Simulation summary

Task: estimate the VASP (PBEsol) result for Ge, doped with 10^18 cm⁻³ Ga, grown at 900 °C (remark: an upper limit).
Answer: compensating charge density (log10 of the value in cm⁻³) 12